At the HSE06 with spin–orbit coupling level, conduction electrons in Ba4YCuW2O12 (No. 123) shows a highest power factor over relaxation time (300 K) of 7.0 ×10¹⁰ W/(m K² s), a highest power factor over relaxation time (600 K) of 13 ×10¹⁰ W/(m K² s) and a highest power factor over relaxation time (900 K) of 19 ×10¹⁰ W/(m K² s). At the HSE06 with spin–orbit coupling level, conduction electrons in PtP2O6 (No. 53) shows a highest power factor over relaxation time (300 K) of 10 ×10¹⁰ W/(m K² s), a highest power factor over relaxation time (600 K) of 15 ×10¹⁰ W/(m K² s) and a highest power factor over relaxation time (900 K) of 16 ×10¹⁰ W/(m K² s).